Zr2AsN2 (space group P-3m1, #164), face: (0 0 1), rich: N by r²SCAN => E_surf of the energetically preferred (001) termination in the N-rich limit 1.24 J/m^2, Φ of the (001) surface (lowest-energy termination, N-rich limit) 5.18 eV
BeCN2 (space group Cmc21, #36) by r²SCAN => ρ 2.70 g/cm³, E_hull (compound itself excluded from the hull) -82 meV per atom, E_coh 5.84 eV atom⁻¹
Sr2BiVO6 (space group Cmc21, #36) by r²SCAN => self-trapping energy of the electron polaron 0.92 eV, self-trapped electron level depth 1.95 eV, electron self-trapping energy at a metal or metalloid site 0.92 eV
wurtzite-derived Zn2PN3 by r²SCAN => volume per atom 10.4 Å3/atom